First-principles data

With r2SCAN meta-GGA, we obtain for Ga incorporated on the Mg sublattice (GaMg) in ordered Mg2Sn0.5Si0.5O4 (F-43m) (1 in 8) a length of lattice vector a of 8.384 Å, an average bond length at the dopant site (6 nearest neighbors) of 2.082 Å and a relative change in mean atomic volume of 1.653 %.